{"formula": "CsNaPH", "sg": "P3m1", "xc": "r2SCANh", "calculated VBM–CBM gap [eV]": 1.97}
{"formula": "PtMnTe4", "sg": "P2/m", "xc": "HSE06", "calculated VBM–CBM gap [eV]": 0.00}
{"formula": "AgPdCaSi2", "case": "thin (100)-oriented layer, around 10 Å in thickness", "xc": "HSE06", "calculated VBM–CBM gap [eV]": 0.00}
{"formula": "scheelite WCaO4", "case": "(101) face, 9.5 Å thick layer", "xc": "HSE06", "calculated VBM–CBM gap [eV]": 6.05}
{"formula": "ZrTi2Mn", "sg": "P4/mmm", "case": "(110) surface, 8.5 Å film", "xc": "HSEsol", "calculated VBM–CBM gap [eV]": 0.00}
{"formula": "Ni2W", "sg": "P6/mmm", "xc": "HISS", "calculated VBM–CBM gap [eV]": 0.00}
{"formula": "La2Pd6Al", "sg": "R-3m", "case": "(0001) surface, 5.8 Å film", "xc": "PBEsol", "calculated VBM–CBM gap [eV]": 0.00}
{"formula": "Bi2La2O4I3Br", "sg": "I4mm", "xc": "PBEsol+D3(BJ)", "remark": "doubtful: it relaxed to a cell whose proportions differ from the given one's by over 8%", "calculated VBM–CBM gap [eV]": 1.63}
{"formula": "IrMo", "case": "thin (110)-oriented layer, ~10 Å slab cut parallel to {100} of the cubic parent structure, with Rh occupying the outermost Ir sites", "xc": "r2SCAN", "calculated VBM–CBM gap [eV]": 0.00}
{"formula": "AuLa2Ge", "sg": "P4/mmm", "case": "(110) face, 5.1 Å thick layer", "xc": "PBEsol", "calculated VBM–CBM gap [eV]": 0.00}
{"formula": "Hf4MgN5", "sg": "I4/m", "case": "(110) face, 10.0 Å thick layer", "xc": "HSE12s", "calculated VBM–CBM gap [eV]": 0.00}
{"formula": "RhNb", "sg": "P2/m", "case": "(001) face, 18.0 Å thick layer", "xc": "HSE03", "calculated VBM–CBM gap [eV]": 0.00, "experiment": "bulk RhNb (L1_0, P4/mmm): band gap 0 eV (a metal, no gap)"}